Computed values

Ru₂PtCu₂Al₃ (Cmm2) was studied in r²SCAN, where its ΔH_f equals -0.4 eV/atom.
TiMo2TaSi4 (Pmm2) (-3% uniaxial strain along [010]) was studied in MS1, where its atomic volume equals 15 Å³/atom.